| Compound | Space group | Case | Functional | Result |
|---|---|---|---|---|
| C54 RuAl$_{2}$ | - | - | HSE | longest distance from Al to its first shell of neighbours 2.732 Å |
| Sc2AlN3 | Immm | - | HSE | longest distance from Al to its first shell of neighbours 2.216 Å |
| Ga$_{2}$Al$_{3}$P$_{3}$As$_{2}$ | Imm2 | under 2 GPa | r²SCAN | longest distance from Al to its first shell of neighbours 2.427 Å; change in volume -2.266 % |
| AlInSbBi | Pmm2 | -1.6% equibiaxial strain in (010) | r²SCAN | longest distance from Al to its first shell of neighbours 2.752 Å; strain normal to the (010) plane 0.981 % |
| ZnGaAlS2O2 | C2 | -1% biaxial strain in the (001) plane | HSE | longest distance from Al to its first shell of neighbours 1.771 Å; strain normal to the (001) plane 0.643 % |
| Ga2AlB3N2P4 | Cm | +1.5% biaxial strain in the (001) plane | HSE | longest distance from Al to its first shell of neighbours 2.269 Å; strain normal to the (001) plane -0.962 % |
| Mn$_{2}$Co$_{3}$Al | Cmmm | +1.5% equibiaxial strain in (100) | r²SCAN | longest distance from Al to its first shell of neighbours 2.898 Å; strain normal to the (100) plane -0.794 % |
| TaNb$_{3}$V$_{4}$Al$_{4}$ | Pmm2 | +1% equibiaxial strain in (001) | r²SCAN | longest distance from Al to its first shell of neighbours 3.032 Å; strain normal to the (001) plane -0.810 % |
| AlPS3Se | P1 | -0.8% biaxial strain in the (001) plane | r²SCAN | longest distance from Al to its first shell of neighbours 2.397 Å; strain normal to the (001) plane 0.880 % |
| Al$_{2}$NP | Pmc2$_{1}$ | -1% equibiaxial strain in (010) | r²SCAN | longest distance from Al to its first shell of neighbours 1.969 Å; strain normal to the (010) plane 0.747 % |
| Ag$_{2}$Zn$_{2}$AlGaTe$_{6}$ | P1 | under 3 GPa | HSE | longest distance from Al to its first shell of neighbours 2.641 Å; change in volume -5.616 % |
| Al$_{5}$P$_{4}$As | Imm2 | under 8 GPa | r²SCAN | longest distance from Al to its first shell of neighbours 2.383 Å; change in volume -7.469 % |
| Cu$_{4}$AlGaS$_{6}$ | Cm | +1.2% equibiaxial strain in (001) | r²SCAN | longest distance from Al to its first shell of neighbours 2.296 Å; strain normal to the (001) plane -0.902 % |
| AlB$_{4}$N$_{5}$ | Imm2 | under 12 GPa | r²SCAN | longest distance from Al to its first shell of neighbours 1.810 Å; change in volume -3.307 % |
| GaAlB$_{2}$N$_{4}$ | Amm2 | -0.8% equibiaxial strain in (001) | r²SCAN | longest distance from Al to its first shell of neighbours 1.845 Å; strain normal to the (001) plane 0.526 % |
| KHg$_{2}$AlS$_{4}$ | I222 | under 1 GPa | r²SCAN | longest distance from Al to its first shell of neighbours 2.262 Å; change in volume -4.096 % |